Computed values

According to DFT-r2SCAN, Fe4Pt [I4/m] has a width of the hyperbolic range of photon energy of 0.00 eV, a chroma C* of 6, a lightness L* of 81, a redness a* of 0.00, a yellowness b* of 6 and a least plasma energy over polarisations of 5.57 eV.